Computed values

compound; space group; theory; result
monoclinic Ta₂Nb₄Au₃C₃; C2/c; r2SCAN; "tantalum 5d density of states at the Fermi energy per eV per tantalum atom 0.67; niobium 4d density of states at the Fermi energy per eV per niobium atom 0.76; gold 5d density of states at the Fermi energy per eV per gold atom 0.16; carbon 2p density of states at the Fermi energy per eV per carbon atom 0.087"
La2Zn7Ga; P-4m2; r2SCAN; "lanthanum 5d density of states at the Fermi energy per eV per lanthanum atom 1.37; lanthanum 4f density of states at the Fermi energy per eV per lanthanum atom 0.10; zinc 3d density of states at the Fermi energy per eV per zinc atom 0.012; gallium 4s density of states at the Fermi energy per eV per gallium atom 0.025; gallium 4p density of states at the Fermi energy per eV per gallium atom 0.39"